Computed values

Crystal  Space group  Method  Energy of formation [eV/atom]
CaIn2O2Cl4  C2/m, monoclinic  vdW-DF-cx  -1.81